Q: What does r2SCAN+rVV10 give for K3Ac2PuS6 (space group C2/m)?
A: The electric field gradient (EFG) Vzz at actinium nuclei is 16.0 ×10²¹ V/m² and the Ac quadrupolar asymmetry parameter ηQ is 0.05.

Q: What does DFT-r2SCAN give for Sc2CuAg3 (space group P4mm)?
A: The CIE L* is 78, the colour parameter a* is -11, the CIELAB yellow-blue coordinate b* is 10 and the CIE 1976 a,b chroma is 15.

Q: What does DFT-HSE06 give for Tl3Np3PuSe8 (space group R-3m, no. 166)?
A: The calculated minimum direct energy gap is 0.63 eV.

Task: estimate the r2SCAN+rVV10 result for BiMnSe2Br (space group Pnma).
Answer: maximum sphere-projected spin moment 4.38 μB and min E(other magnetic orders) − min E(altermagnetic orders) -4.2 meV per magnetic atom

Task: estimate the DFT-r2SCAN result for Mg6Ag5In (space group Immm, no. 71).
Answer: per-atom electron population of the occupied Ag(4d) states 9.9, DOS-weighted average of E − EF over occupied Ag 4d states -5.44 eV, per-atom electron population of the occupied In(5s) states 1.6, DOS-weighted average of E − EF over occupied In 5s states -5.92 eV, per-atom electron population of the occupied In(5p) states 3.6 and DOS-weighted average of E − EF over occupied In 5p states -2.81 eV

Task: estimate the DFT-r2SCAN result for K2Pt (space group Fm-3m, no. 225).
Answer: shortest K–Pt bond length 3.27 Å

Q: What does r2SCAN+rVV10 give for Rb2TlNbS4 (space group I-4)?
A: The hole effective mass in the ab plane is 3.0 m0 and the mh* (∥ c) is 2.5 m0.

Q: What does DFT-r2SCAN give for Sr7Cu44As23 (space group Fm-3m)?
A: The bare Drude plasma energy is 1.59 eV, the lowest plasmon energy is 15.76 eV, the αs (opaque sample) is 52 %, the T_lum (film thickness 10 nm) is 29 % and the average imaginary part of the interband relative permittivity (800–2500 nm) is 27.